* Ta2S5 in I4/mmm, tetragonal: DFT-HSE06 computed electronic band gap 0.00 eV